First-principles data

| crystal | space group | method | result |
|---|---|---|---|
| monoclinic Ta5Fe | #12 | WC | D(E) averaged from about 0.4 eV below to about 0.4 eV above E_F 0.882 states/eV per atom; spin polarization near E_F 0.95 %; largest atomic spin magnetic moment 0.497 μB |
| tetragonal Sr4CdInAg8Ga6 | #121 | r²SCAN | D(E) averaged from about 0.4 eV below to about 0.4 eV above E_F 0.497 states/eV per atom; E_mix (ref. Sr2InAg4Ga3 and Sr2CdAg4Ga3, both P-4m2) 1.858 meV atom⁻¹ |